DFT results

Calculations on Cl substituting for O (next to 1 Ta and 2 V) in TaVO4 (Cmmm) (25% Cl) with HSE06 yield a total spin magnetic moment of the cell of 3 μ_B and a highest spin magnetic moment among all atomic sites of 2.082 μ_B.

With HSE06+D3(BJ), we obtain for K₂Pb₂Si₂O₇(10-10) (P-3, No. 147) (5.0 Å thick) a calculated band gap of 4.32 eV.

With PBE+D3(BJ), we obtain for CuZn₂As₂O₈(001) (P-1, No. 2) (12.6 Å thick) a net magnetization of 0.08 μB per atom.

Calculations on Co₃Pd(110) (Pmmm, No. 47) (8.3 Å thick) with PBE (remark: doubtful: it includes the strain energy of another functional's geometry) yield a surface energy σ of 1.73 J/m^2.